Simulation summary

According to r²SCAN shifted to the HSE06 gap, ZrLi₂Se₃ (C2/m) has a refractive index at 589 nm normal to the ab plane of 3.05, a refractive index for 589 nm light polarised parallel to the b-axis of 3.44 and a refractive index for 589 nm light polarised parallel to the a-axis of 3.45. According to r²SCAN+rVV10 shifted to the HSE06 gap, Ag(NH₃)CN (Pbcm) has a refractive index for 589 nm light polarised parallel to the a-axis of 1.96, a refractive index for 589 nm light polarised parallel to the b-axis of 2.01 and a refractive index along the c axis at 589 nm of 2.05. According to r²SCAN+rVV10 shifted to the HSE06 gap, CaLa2Se4 (P2/m) has a refractive index at 589 nm at 37° to the c axis of 2.57, a refractive index for 589 nm light polarised parallel to the b-axis of 2.67 and a refractive index at 589 nm in a direction 18° from the a axis of 2.72. At the r²SCAN+rVV10 shifted to the HSE06 gap level, C₁₂H₁₅NO₂ (P2₁) shows a refractive index for 589 nm light polarised parallel to the b-axis of 1.61, a refractive index at 589 nm in a direction 16° from the a axis of 1.76 and a refractive index at 589 nm at 24° to the c axis of 1.85. At the r²SCAN+rVV10 shifted to the HSE06 gap level, C₇H₇NO₅U (P1̄) shows a refractive index at 589 nm at 30° to the c axis of 1.68, a real part of the refractive index at 589 nm with the electric field 35° off the b axis of 1.85 and a refractive index at 589 nm in a direction 36° from the a axis of 1.91. At the r²SCAN+rVV10 shifted to the HSE06 gap level, Nd₂LaK₃Te₆ (C2/m) shows a refractive index at 589 nm normal to the ab plane of 2.60, a refractive index for 589 nm light polarised parallel to the b-axis of 2.91 and a refractive index for 589 nm light polarised parallel to the a-axis of 2.91. According to r²SCAN shifted to the HSE06 gap, MnCaOSe (Pca2₁) has a refractive index for 589 nm light polarised parallel to the a-axis of 2.24, a refractive index for 589 nm light polarised parallel to the b-axis of 2.30 and a refractive index along the c axis at 589 nm of 2.23. According to r²SCAN+rVV10 shifted to the HSE06 gap, C6H12MgO14P2 (P-1) has a refractive index at 589 nm at 42° to the c axis of 1.52, a refractive index at 589 nm in a direction 45° from the a axis of 1.64 and a real part of the refractive index at 589 nm with the electric field 23° off the b axis of 1.76.